[r2SCAN ΔSCF on r2SCAN+rVV10 geometries] GaAs(110) (clean surface), Cl atom (bonded to Hf, and to Ga of the surface; one of 2 alike) of intact adsorbed HfCl4, θ = 0.74 nm⁻² (remark: not checked against measurements): core-level Cl 2p3/2 binding-energy shift (relative to Cl bonded to Hf in gaseous HfCl4) = -2.13 eV, initial-state part of the Cl 2p3/2 shift (relative to Cl bonded to Hf in gaseous HfCl4) = -0.18 eV, final-state (screening) part of the Cl 2p3/2 shift (relative to Cl bonded to Hf in gaseous HfCl4) = -1.95 eV
[rev-vdW-DF2] AsH3 adsorbed on TiN(111), with a full layer of O in the places of the next N, coverage 1.08 per nm², intact (remark: not checked against measurements; an idealized termination): adsorption energy (negative if bound) = -0.18 eV
[HSE06 (partly with r2SCAN force constants) + T-matrix and Boltzmann transport] zinc-blende GeSi in F-43m, Ge-site Br, modeled as ordered, charge state q = +1, no phonon scattering by electrons or holes (remark: the same calculation in r2SCAN missed its lab check on dopants that give free carriers; rough, as its electronic state depends on the k-points; the real, disordered material conducts heat much less well; rough, as an atom is too loosely held to be harmonic): lattice thermal conductivity at 300 K (1e17 defects/cm³) = 131 W/(m K), lattice thermal conductivity at 300 K (1e18 defects/cm³) = 118 W/(m K), lattice thermal conductivity at 300 K (1e19 defects/cm³) = 81.7 W/(m K), lattice thermal conductivity at 300 K (1e20 defects/cm³) = 35.9 W/(m K), lattice thermal conductivity at 300 K (1e21 defects/cm³) = 12.3 W/(m K)
[HSE06 ΔSCF on r2SCAN+rVV10 geometries] am-SiO2 with a surface OH concentration of 4.1 per nm², C atom (in C4H10O2Si; bonded to 2 H, O and C; one of 2 alike) of the adsorbed product of the step O-H* + O-Si(OEt)3* → (O)2Si(OEt)2* + EtOH (earlier: Si(OEt)4 binds at O-H and loses OEt as EtOH), θ = 0.69 nm⁻² (remark: not checked against measurements; one small patch, and a learned potential made the glass; the surface is metastable, as it has a lower form; the product may have lower forms): core-level C 1s binding-energy shift (relative to C bonded to 2 H, O and C in gaseous Si(OEt)4) = 0.23 eV
[transition-state theory on RPBE//r2SCAN+rVV10] slab of Si(111) whose top-layer atoms are each capped with one H, etch step (*Si)SiI3 + H2O(g) → *SiH + SiI3(OH)(g) (H2O breaking the last Si-Si back bond), cell area 1.15 nm² (remark: r2SCAN+rVV10 missed its lab check on barriers; a lower path may exist): log10 of the rate of crossing the barrier in s⁻¹ (from the gas at 1 Torr, per free site, 25 °C) = -27.2, log10 of the rate of crossing the barrier in s⁻¹ (from the gas at 1 Torr, per free site, 250 °C) = -14.6, log10 of the rate of crossing the barrier in s⁻¹ (from the gas at 1 Torr, per free site, 600 °C) = -7.7
[transition-state theory on optB88-vdW//r2SCAN+rVV10] Mo(110) surface covered by half a monolayer of oxygen on triply coordinated sites in a (2×1) pattern, reaction Ru(dmbd)(CO)3 → Ru(dmbd)(CO)2* + CO* (Ru(dmbd)(CO)3 = tricarbonyl(2,3-dimethylbutadiene)ruthenium), cell footprint 1.12 nm², gas pressure set to 10 Pa (remark: r2SCAN+rVV10 missed its lab check on sticking probabilities; includes a rearrangement of the surface): Arrhenius activation energy of the reaction from the adsorbed state (250 °C) = 0.23 eV, log10 of the rate constant of the reaction from the adsorbed state in s⁻¹ (250 °C) = 11.0, log10 of the forward rate per site in s⁻¹, ignoring the reverse reaction (250 °C) = 4.1
[r2SCAN+rVV10] single molybdenum atom on the (100) face of copper (remark: this method missed its lab check on barriers): hopping diffusion barrier in the easiest direction = 0.429 eV, barrier for exchange with a surface atom = 0.941 eV
[HSE06-D3(BJ)//r2SCAN+rVV10] GaF3(01-12) at its fivefold site, 2.01 nm² supercell: highest occupied level of the slab (relative to vacuum) = -11.43 eV, lowest unoccupied level of the slab (relative to vacuum) = -5.40 eV
[one-shot HSE06 on r2SCAN+rVV10 orbitals and geometries] slab model of the orthorhombic Pca21 ZrO2 (100) surface (free-standing, 6 cation layers), polar axis: c, adsorbed HCl: 2 per face, cell area: 26 Å² (remark: not checked against measurements; sensitive to the arrangement of H; the k-mesh can miss a band edge): ionisation energy (mean of both faces) = 8.66 eV, electron affinity (mean of both faces) = 3.96 eV, calculated band gap (counting any surface states) = 4.69 eV
[r2SCAN with HSE06 band edges] indium gallium zinc oxide in R3m, Ga-site Er, μ_i = μ_i(pure element) for every species (remark: the guest's 4f shell is frozen; not checked against measurements): formation energy with Fermi level in mid gap = -3.16 eV, most stable charge with Fermi level in mid gap = 0.00 e
[r2SCAN+rVV10 on rescaled PBEsol geometries] ruthenium in P63/mmc, Ag impurity on the (0001) surface, (01-19) vicinal, no reconstruction, terraces averaging 10.5 Å in width separated by alternating A- and B-type steps, for the close-packed A-step with a square microfacet, coverage of one Ag per 8.1 Å of step (remark: not checked against measurements): binding energy to the step (from its best terrace site to its best step site, positive if it gathers at steps) = 0.48 eV, change in the step energy per length (on moving the Ag from the terrace to the step) = -59 meV/Å, log10 of the ratio of its best step site's occupancy to its best terrace site's (dilute Boltzmann estimate at 25 °C) = 8.1, log10 of the ratio of its best step site's occupancy to its best terrace site's (dilute Boltzmann estimate at 200 °C) = 5.1, log10 of the ratio of its best step site's occupancy to its best terrace site's (dilute Boltzmann estimate at 400 °C) = 3.6
[DFT (LDA)] beryllium- and germanium-codoped wurtzite AlN, with 25% and 25% of cation sites occupied, respectively, unstressed single-domain crystal, disorder represented by a single Al24Be12Ge12N48 quasirandom cell (remark: not checked against measurements): elastic constant C11 = 386 GPa, elastic constant C12 = 127 GPa, elastic constant C13 = 99 GPa, elastic constant C33 = 397 GPa, elastic constant C44 = 113 GPa
[LAK on r2SCAN geometries] non-crystalline Ga2O3, O atom (bonded to 4 Ga; to 3 Ga without the defect; 2.99 Å from the defect) at an O vacancy (charge 0; the missing O was bonded to 2 Ga; nearest metals Ga at 1.3 Å, Ga at 1.6 Å, Ga at 3.0 Å, Ga at 3.5 Å and Ga at 3.7 Å) (remark: such values missed their lab check; a learned potential made the glass; includes a lasting rearrangement of the glass; the sign means little, as η is near 1): quadrupole coupling C_Q of ¹⁷O = -2.24 MHz
[r2SCAN ΔSCF] amorphous mixed oxide of indium, gallium and zinc in the atomic proportions 1:3:2, O atom (of a hydroxyl; neighbours Ga at 1.91 Å (which has 4 O), Ga at 1.95 Å (4 O); H at 0.993 Å; 0.99 Å from the defect) at interstitial H (charge +1; as a hydroxyl; nearest metals Ga at 2.4 Å, Ga at 2.5 Å, Ga at 2.5 Å, Ga at 2.7 Å and In at 3.2 Å) (remark: a learned potential made the glass; without the cell's charged background, about 0.2 eV higher per unit of positive charge): core-level O 1s binding-energy shift (relative to its element's mean in the defect-free film) = 1.41 eV
[transition-state theory with Eckart tunneling on r2SCAN-D4//ωB97X-D3(BJ)] silylation channel of the gas-phase CuI + Si2H6 reaction leading to Cu(SiH3) + SiH3I (remark: not checked against measurements; overstated, as the saddle lies below the reactants): log10 of the rate constant in cm³ molecule⁻¹ s⁻¹ (100 °C, high-pressure limit) = -11.6, log10 of the rate constant in cm³ molecule⁻¹ s⁻¹ (200 °C, high-pressure limit) = -11.1, log10 of the rate constant in cm³ molecule⁻¹ s⁻¹ (300 °C, high-pressure limit) = -10.7, log10 of the rate constant in cm³ molecule⁻¹ s⁻¹ (400 °C, high-pressure limit) = -10.5
[DFT (r2SCAN)] monoclinic HfO2 in P21/c, S on O's site, charge 0, on the O site with 3 Hf at 2.04 to 2.14 Å: Bader charge of Hf (one atom 3.4 Å from the defect's centre) = 2.65 e, Bader charge of O (one atom 3.9 Å from the defect's centre) = -1.34 e, Bader charge of O (one atom 4.0 Å from the defect's centre) = -1.35 e, Bader charge of O (mean over 2 atoms 4.3 Å from the defect's centre) = -1.34 e
[harmonic transition-state theory on rev-vdW-DF2] the reaction Al(N(CH3)2)2(dmap)* → Al(N(CH3)2)2* + dmap* on Al/Ni-terminated NiAl(110), dmap: 1-dimethylamino-2-propoxide (remark: this method missed its lab check on barriers): log10 of the forward rate constant in s⁻¹ (200 °C) = 1.4, log10 of the forward rate constant in s⁻¹ (300 °C) = 3.6, log10 of the forward rate constant in s⁻¹ (400 °C) = 5.1, log10 of the backward rate constant in s⁻¹ (300 °C, per site at unit coverages) = 6.5, log10 of the reaction probability per collision from the gas (300 °C) = 0.0
[RPBE//rev-vdW-DF2] splitting of chemisorbed CH3CH(CH3)CH3 into adsorbed CH3CH(CH2)CH3 and a hydrogen adatom on Al-terminated RuAl(100): energy of the transition state relative to the gas-phase reactant = 1.87 eV
[ωB97M-V/C-PCM//B3LYP-D4] the aqueous cleavage of the Ti-N bond of Ti(OH)3-NHTi(OH)3 (a cluster model of the oxidised surface of a nitride of Ti) by HO2⁻ (keeping its O-O bond), 3 further explicit waters, etchant at 1 mol/L, a path on which the metal first binds the new group (remark: this method missed its lab check; the change with temperature is unreliable; a lower path may exist; the metal has fewer neighbors than in many solids, so may react far more easily than its film; the metal may hold too few waters; ωB97M-V's barriers on metals are below measured ones; forms with a further bridge, which can be much lower, were left out): log10 of the Eyring rate per bond in s⁻¹ (80 °C, 1 mol/L of etchant) = 8.0
[CCSD(T)//PBE0-D3(BJ)] the gas-phase reaction InMe2(SMe) → InMe2 + SMe (remark: not checked against measurements): bond dissociation enthalpy at 298 K = 305.4 kJ/mol
[r2SCAN+rVV10] a shorted capacitor of polar (Pca21) ZrO2 (111) between Rh(111) electrodes, 6 cation planes thick, fcc Rh strained to fit the film, abrupt single-domain model, polarization counted from cubic fluorite, at the interface that the polarization points away from (remark: not checked against measurements): distance from the film's outermost cations to the electrode's first plane = 2.88 Å, buckling of the electrode's first plane = 0.15 Å, Bader charge of the nearer half of the electrode = 0.98 e/nm², mean Bader charge of the film's outermost O = -1.23 e, greatest height of the film's O beyond its outermost cations = 0.99 Å
[r2SCAN on r2SCAN+rVV10 geometries] bare wurtzite ZnO(10-10), surface O atom (bonded to 4 Zn; 1.0 Å below the surface's top heavy atom; one of 8 alike): Bader charge of O (ground state) = -1.25 e, Bader charge of O (with the core hole, counting its charge) = -0.80 e
[B3LYP-D4/C-PCM with no outer waters] aqueous [Co(C3H6NO2)(H2O)4]⁺, octahedral, quartet, ligand bound by 1 amine N and 1 carboxyl O; ligand, in any protonation state: L-alaninate: O-H bond length of the most positive H = 0.971 Å, zero-point energy = 512.4 kJ/mol, coordination number of Co = 6
[ωB97M-V/SMD//B3LYP-D4 with 12 explicit outer waters] [In(OH)(H2O)5]²⁺ in aqueous solution, octahedral structure, 2S + 1 = 1: mean total intrinsic atomic orbital charge on the outer waters = 0.59 e